compound, symmetry, case, theory, result
monoclinic PtPdNi2Si4, No. 6, +0.75% uniaxial strain along [010], PBE, longest Pd bond length in the first coordination shell 2.824 Å; average transverse strain -0.279 %
monoclinic CoPd3Ni2, No. 12, -3% uniaxial strain along [001], LDA, longest Pd bond length in the first coordination shell 2.669 Å; average transverse strain 1.050 %
monoclinic Co6Pd, No. 12, +1.2% biaxial strain in the (001) plane, PBEsol, longest Pd bond length in the first coordination shell 2.551 Å; relative change in the (001) interplanar spacing -1.227 %
MnP-type PdGe, Pnma, -, PBEsol, longest Pd bond length in the first coordination shell 2.953 Å
orthorhombic Ti2PdAu, No. 25, -0.75% uniaxial strain along [001], PBEsol, longest Pd bond length in the first coordination shell 2.916 Å; average transverse strain 0.228 %
Pd3Nb2S8, Pbam, -0.75% biaxial strain in the (001) plane, PBE, longest Pd bond length in the first coordination shell 2.530 Å; relative change in the (001) interplanar spacing 0.115 %
monoclinic Pt3PdSi4, No. 6, -0.8% biaxial strain in the (001) plane, PBE, longest Pd bond length in the first coordination shell 2.932 Å; relative change in the (001) interplanar spacing 0.779 %
orthorhombic Fe2Co2PdNi3, No. 25, +1% biaxial strain in the (001) plane, PBEsol, longest Pd bond length in the first coordination shell 2.567 Å; relative change in the (001) interplanar spacing -1.163 %